Computed values

Crystal  Space group  Theory  Result
Hf3Zr3MnTe2  P-62m, No. 189  r2SCAN  PDOS(E_F) of hafnium 5d orbitals per eV per atom of Hf 0.58; PDOS(E_F) of zirconium 4d orbitals per eV per atom of Zr 0.73; PDOS(E_F) of manganese 3d orbitals per eV per atom of Mn 0.51; PDOS(E_F) of tellurium 5s orbitals per eV per atom of Te 0.009; PDOS(E_F) of tellurium 5p orbitals per eV per atom of Te 0.047
TaPt6In  P4/mmm, No. 123  r2SCAN  calculated band gap including spin-orbit coupling 0.00 eV